DFT results

compound & symmetry & method & volume [Å3/atom] \\
\hline
Na$_2$N$_2$O$_5$ & No. 5 & r²SCAN & 12.4 \\
PtBa$_3$O & No. 62 & r2SCAN+rVV10 & 28.7 \\